Ge2SSe3 (Cm) (-2.4% biaxial strain in the (001) plane) was studied in PBEsol+D3(BJ), where its strain energy per atom equals 8.304 meV per atom and its average in-plane normal stress (+ tensile, − compressive) equals -2.077 GPa. Within PET-MAD-S 1.6 (machine-learned potential), YIn2GaN4 (P3m1) (remark: without LO-TO splitting) is found to have a highest optical phonon frequency at Γ of 659 1/cm.